Calculated properties

amorphous form of InGaZnO4, O atom (bonded to 1 In, 1 Ga and 1 Zn; 3.09 Å from the defect) at interstitial H (charge +1; as a hydroxyl; nearest metals Zn at 2.3 Å, Ga at 2.4 Å, Zn at 2.8 Å, In at 3.0 Å and Ga at 3.1 Å) by HSE06 on r²SCAN geometries (remark: such values missed their lab check; a learned potential made the glass; the structure isn't a minimum in HSE06; includes a lasting rearrangement of the glass) -> ¹⁷O C_Q 5.38 MHz